First-principles data

Ca5Ga6O14 (Cmc21) was studied in r2SCAN, where its bulk modulus equals 106 GPa.
cubic Al<sub>2</sub>B<sub>6</sub>Co<sub>21</sub> (Fm-3m) was studied in r2SCAN, where its energy of formation equals -0.16 eV/atom.
The (131) face of monoclinic C<sub>2</sub>Nb<sub>2</sub>Zr (C2/c) was studied in r2SCAN, where its surface energy equals 2.05 J/m2.
Within the RPA on formation and cohesion (on r²SCAN's orbitals), pyrite-type RuSe<sub>2</sub> is found to have a cohesive energy by the RPA of 4.31 eV per atom and a formation energy by the RPA of -0.54 eV per atom. Experiment gives it a cohesive energy of 4.59 eV per atom (heats of formation) and a formation enthalpy of -161.5 kJ/mol (pyrite type, 298 K).
NaSrAs (P-62m) was studied in HSE06, where its theoretical band gap equals 1.61 eV.
Within r2SCAN, tetragonal Bi<sub>2</sub>CaRh (P4/nmm) is found to have a volume of 25.8 Å³/atom.
Within r²SCAN+rVV10, Ruddlesden-Popper Ba<sub>2</sub>O<sub>4</sub>Pb is found to have a net moment of 0.00 μB/atom.
Within r²SCAN+rVV10, Hf2(CN2)N2 (P-3m1) is found to have a net moment of 0.00 μB/atom.
grossite Al<sub>4</sub>CaO<sub>7</sub> was studied in HSE06, where its theoretical least direct gap equals 5.83 eV.
cubic MnPd<sub>7</sub> (Fm-3m) was studied in r2SCAN, where its density equals 11.12 g/cm³, its energy above competing phases equals -1 meV/atom and its cohesive energy equals 4.18 eV/atom.
The (001) surface of Hf2Ta2C3 (C2/m) was studied in r2SCAN, where its surface energy equals 2.52 J/m2.
The (010) surface of Ta3NiB3 (Cmcm) (no spin) was studied in r2SCAN, where its surface energy equals 3.53 J/m2.